dissociation of adsorbed H2 into 2 adsorbed H on Si-terminated tetragonal MoSi2(112) precovered with Cl at 8.1 atoms/nm², simulation cell of 1.24 nm² in the surface plane | rev-vdW-DF2 (remark: this method missed its lab check on clean surfaces' barriers; the surface itself rearranges; the layer rearranges into a lower form than its reference; the layer has a lower arrangement that the search missed; counts from the reactant's rearranged layer; may include a further rebuilding of the surface; DFT didn't follow the whole path) | forward barrier Ea,fwd, referenced to the adsorbed reactant 0.86 eV
clean GaN(000-1)-2×2 with Ga adatoms, neutral Sb atom on N's site, 1.05 nm² cell | r2SCAN+rVV10 (remark: this method missed its lab check) | E_seg from atomic layer 5 to a surface-layer site carrying an adatom (negative if favourable) -4.83 eV | ΔE(5 → 1, threefold site) for segregation between atomic layers (negative if favourable) -4.34 eV | E_seg (atomic layer 5 → 3, negative if favorable) -2.40 eV
monoclinic hafnium(IV) oxide, defect pair of carbon replacing oxygen and lanthanum replacing hafnium, charge 0, spin 1/2, on the O site with 4 Hf at a mean 2.20 Å, about C1 symmetry, nucleus: La with 6 O at 2.24 to 2.45 Å and 1 C at 2.56 Å, part of the defect, 2.56 Å from the atom with the most spin | PBEsol on HSE06 geometries | local spin population from Voronoi analysis 0.033 electrons
Y at the Σ11 (332)[1-10] symmetric tilt grain boundary in bcc Mo, one solute atom per 0.93 nm² | RPBE (remark: the same calculation in r2SCAN missed its lab check) | min E_seg vs. substitutional solute in bulk Mo (E_seg < 0: segregation favored) -1.42 eV
ScAl in Pm-3m, dissolved Pd, rich limits set by the pure elements or spontaneous vacancies, ignoring other compounds | optB86b-vdW on r2SCAN geometries (remark: the same calculation in r2SCAN missed its lab check; this route is in doubt) | activation energy for Al-vacancy-mediated diffusion at equilibrium under Sc-rich conditions, referenced to the most stable site 2.83 eV | Q (V_Al mechanism, equilibrium, Al-rich, from the most stable site) 4.58 eV
monoclinic gallium sesquioxide, defect pair of calcium replacing gallium and hydrogen at an interstitial site, charge +1, spin 1/2, on the Ga site with 6 O at a mean 2.00 Å, about C1 symmetry, nucleus: O with 3 Ga at 1.86 to 1.95 Å, 2.77 Å from the atom with the most spin | HSE06 hybrid DFT | l = 1 component of the spin population in the atom's PAW sphere 0.034 electrons
ordered Ga0.25Al0.75P in P-43m, molybdenum replacing gallium, atomically ordered alloy | HSE06 hybrid DFT (remark: less sure for a partly filled d or f shell) | (0/+) donor level above the valence band 1.32 eV | (0/+) donor level below the conduction band 0.99 eV | (-/0) acceptor level above the valence band 1.92 eV | (-/0) acceptor level below the conduction band 0.39 eV
substitutional Ga on an Hf site near the amorphous HfO2/amorphous InGaZn4O7 interface, z = 6.0 Å into a-HfO2 (z = 0 at interface 2), bonding neighbors: 6 O | TASK (remark: one site in one model; a metastable level in HSE06; involves a charge at which the stack's own anions bond to each other; a charge may be bound only by the small cell; the same calculation in HSE06 missed its lab check) | +1/0 CTL referenced to the VBM of amorphous InGaZn4O7 1.02 eV